At the RPBE//r2SCAN+rVV10 level, the reaction O(surface) + Br2(g) → 2 Br(surface) + 1/2 O2(g) on initially bare (110)-oriented rutile TiO2 after replacement of 0.9 × 10¹⁴ O atoms/cm² with 2 Br per atom removed (1.15 nm² supercell) (remark: not checked against measurements; a rebuilt layer, which a real surface needn't reach; sensitive to the slab's thickness) shows a mean energy of reaction for building up this coverage from zero of 0.91 eV.

According to rev-vdW-DF2//r2SCAN+rVV10, the reaction Cl(surface) + 1/2 F2(g) → F(surface) + 1/2 Cl2(g) on Si(111), with one Cl on each top Si atom, after replacing 7.8 Cl per nm² by F (1.15 nm² cell) (remark: r2SCAN+rVV10 missed its lab check on metals) has a mean energy of reaction for building up this coverage from zero of -1.97 eV.

At the HSE06//r2SCAN+rVV10 level, the reaction HF(g) → HF(surface, split or whole) on (0001)-oriented AlN with NH2 (θ = 0.75) and NH3 (θ = 0.25) preadsorbed on separate top Al atoms, plus HF adsorbed at an areal density of 1.0 × 10¹⁴ cm⁻² (1.00 nm² supercell) (remark: not checked against measurements; the polar slab has an unscreened field) shows a mean energy of reaction for building up this coverage from zero of -1.74 eV.

At the r2SCAN+rVV10 level, the reaction O(surface) + F2(g) → 2 F(surface) + 1/2 O2(g) on low-quartz SiO2(0001), initially bare with surface Si-O-Si linkages, after 1.4 O per square nanometer are each substituted with 2 F (1.44 nm² supercell) (remark: not checked against measurements) shows a mean energy of reaction for building up this coverage from zero of -4.89 eV.

At the rev-vdW-DF2//r2SCAN+rVV10 level, the reaction HCl(g) → Cl(surface) + 1/2 H2(g) on O-precovered Mo(110) (θ_O = 0.5 ML, 2×1, threefold hollows) after Cl adsorption to a coverage of 14.3 nm⁻² (1.12 nm² supercell) (remark: r2SCAN+rVV10 missed its lab check; a rebuilt layer, which a real surface needn't reach) shows a mean energy of reaction for building up this coverage from zero of -0.57 eV.

At the RPBE//r2SCAN+rVV10 level, the reaction Cl(g) → Cl(surface) on initially unpassivated silver (111) surface with chlorine adsorbed to an areal density of 6.9 atoms/nm² (0.86 nm² supercell) (remark: r2SCAN+rVV10 missed its lab check) shows a mean energy of reaction for building up this coverage from zero of -2.31 eV.

At the RPBE//r2SCAN+rVV10 level, the reaction Br(g) → Br(surface) on initially unpassivated iridium (111) surface with bromine adsorbed to an areal density of 5.2 atoms/nm² (0.76 nm² supercell) (remark: r2SCAN+rVV10 missed its lab check) shows a mean energy of reaction for building up this coverage from zero of -2.24 eV.

According to RPBE//r2SCAN+rVV10, the reaction Cl(g) → Cl(surface) on surface formed by adsorbing 10.6 Cl per nm² on clean NiSi(010) (Miller indices in the Pnma cell whose shortest axis is b) (1.13 nm² supercell) (remark: not checked against measurements; a rebuilt layer, which a real surface needn't reach; the starting surface has a lower form) has a mean energy of reaction for building up this coverage from zero of -2.70 eV.

At the r2SCAN+rVV10 level, the reaction 1/2 Cl2(g) → Cl(surface) on NiAl(110) surface carrying 17.3 adsorbed chlorine atoms per nm², with no adsorbates beforehand (0.92 nm² supercell) (remark: this method missed its lab check; a rebuilt layer, which a real surface needn't reach) shows a mean energy of reaction for building up this coverage from zero of -1.99 eV and an average reaction energy from 13.0 per nm² to this coverage of -1.75 eV.

According to rev-vdW-DF2//r2SCAN+rVV10, the reaction 1/2 F2(g) → F(surface) on initially unpassivated aluminum (110) surface with fluorine adsorbed to an areal density of 1.1 atoms/nm² (0.90 nm² supercell) (remark: r2SCAN+rVV10 missed its lab check) has a mean energy of reaction for building up this coverage from zero of -4.34 eV.

At the r2SCAN+rVV10 level, the reaction OH(surface) + HCl(g) → Cl(surface) + H2O(g) on rearranged form of amorphous InGaZnO4 with OH, after replacing 5.2 OH per nm² by Cl (1.16 nm² cell) (remark: not checked against measurements; a rebuilt layer, which a real surface needn't reach; one patch of a glass that a learned potential made) shows a mean energy of reaction for building up this coverage from zero of -0.52 eV and an average reaction energy from 3.4 per nm² to this coverage of -0.25 eV.

At the (RPA+rSE)@PBEsol//r2SCAN+rVV10 level, the reaction HF(g) → HF(surface, split or whole) on hydroxylated m-HfO2(-111) with singly coordinated and bridging OH at 2.3 and 2.3 per nm² respectively, after HF adsorption of 4.6 per nm² (1.31 nm² supercell) (remark: not checked against measurements; a rebuilt layer, which a real surface needn't reach; rSE may overbind here) shows a mean energy of reaction for building up this coverage from zero of -1.80 eV.

According to RPBE//r2SCAN+rVV10, the reaction HCl(g) → HCl(surface, split or whole) on initially bare ZrO2(-111) (monoclinic phase) + 0.8 HCl/nm² adsorbed (1.33 nm² supercell) (remark: not checked against measurements) has a mean energy of reaction for building up this coverage from zero of -1.17 eV.

At the rev-vdW-DF2//r2SCAN+rVV10 level, the reaction H2O(g) → O(surface) + H2(g) on initially unpassivated copper (111) surface with oxygen adsorbed to an areal density of 6.1 atoms/nm² (0.66 nm² supercell) (remark: r2SCAN+rVV10 missed its lab check) shows a mean energy of reaction for building up this coverage from zero of 0.87 eV.

At the r2SCAN+rVV10 level, the reaction F(g) → F(surface) on initially bare RuAl(110), after adsorbing 8.0 F per nm² (1.00 nm² cell) (remark: this method missed its lab check; a rebuilt layer, which a real surface needn't reach; r2SCAN+rVV10's magnetism here may be an artefact) shows a mean energy of reaction for building up this coverage from zero of -5.12 eV.

At the rev-vdW-DF2//r2SCAN+rVV10 level, the reaction O(g) → O(surface) on initially unpassivated ruthenium (10-10) surface with oxygen adsorbed to an areal density of 6.5 atoms/nm² (0.92 nm² supercell) (remark: r2SCAN+rVV10 missed its lab check; r2SCAN+rVV10's magnetism here may be an artefact) shows a mean energy of reaction for building up this coverage from zero of -5.89 eV.

At the rev-vdW-DF2//r2SCAN+rVV10 level, the reaction OH(surface) + HBr(g) → Br(surface) + H2O(g) on Br-exchanged hydroxylated wurtzite ZnO(0001) (initially 5.6 bridging OH per nm², 5.5 OH per nm² converted to Br) (1.08 nm² supercell) (remark: not checked against measurements; the polar slab has an unscreened field) shows a mean energy of reaction for building up this coverage from zero of -1.09 eV and an average reaction energy from 3.7 per nm² to this coverage of -0.81 eV.

According to HSE06//r2SCAN+rVV10, the reaction HF(g) → HF(surface, split or whole) on HF-covered InP(110) (8.2 HF/nm², initially bare) (1.47 nm² supercell) (remark: r2SCAN+rVV10 missed its lab check on metals; a rebuilt layer, which a real surface needn't reach) has a mean energy of reaction for building up this coverage from zero of -0.70 eV and an average reaction energy from 6.1 per nm² to this coverage of -0.39 eV.

At the HSE06//r2SCAN+rVV10 level, the reaction S(surface) + 1/2 F2(g) → F(surface) + 1/2 S2(g) on monolayer MoS2 with 11.5 S per nm² replaced by F (1.40 nm² supercell) (remark: not checked against measurements) shows a mean energy of reaction for building up this coverage from zero of -0.49 eV.

At the r2SCAN+rVV10 level, the reaction O(surface) + F2(g) → 2 F(surface) + 1/2 O2(g) on SnO2(110) (rutile, fluorinated, 4.7 terminal + 4.7 bridging F per nm²) after 1:2 replacement of O by F at 3.1 O sites per nm² (1.29 nm² supercell) (remark: not checked against measurements; a rebuilt layer, which a real surface needn't reach; sensitive to the slab's thickness) shows a mean energy of reaction for building up this coverage from zero of -3.53 eV.

According to r2SCAN+rVV10, the reaction N(surface) + 3/2 F2(g) → 3 F(surface) + 1/2 N2(g) on rearranged form of amorphous Si3N4 with F and NH, after replacing 3.4 N per nm² by 3 F each (1.16 nm² supercell) (remark: not checked against measurements; a rebuilt layer, which a real surface needn't reach; its edge-sharing tetrahedra may be unusually reactive; one patch of a glass that a learned potential made) has a mean energy of reaction for building up this coverage from zero of -11.38 eV.

At the HSE06//r2SCAN+rVV10 level, the reaction OH(surface) + 1/2 Br2(g) → Br(surface) + 1/2 O2(g) + 1/2 H2(g) on hydroxylated (0001) surface of α-Al2O3 (15.3 bridging OH per nm²) after OH-to-Br exchange of 0.7 per nm² (1.37 nm² supercell) (remark: not checked against measurements) shows a mean energy of reaction for building up this coverage from zero of 2.36 eV.

According to RPBE//r2SCAN+rVV10, the reaction 1/2 Cl2(g) → Cl(surface) on GaAs(110) surface carrying 13.3 adsorbed chlorine atoms per nm², with no adsorbates beforehand (1.35 nm² supercell) (remark: r2SCAN+rVV10 missed its lab check on metals; a rebuilt layer, which a real surface needn't reach) has a mean energy of reaction for building up this coverage from zero of -1.19 eV and an average reaction energy from 11.8 per nm² to this coverage of -0.81 eV.

According to r2SCAN+rVV10, the reaction H2O(g) → O(surface) + H2(g) on TiN(100) surface carrying 22.4 adsorbed oxygen atoms per nm², with no adsorbates beforehand (0.71 nm² supercell) (remark: not checked against measurements; a rebuilt layer, which a real surface needn't reach; the slab may be too thin) has a mean energy of reaction for building up this coverage from zero of -0.53 eV.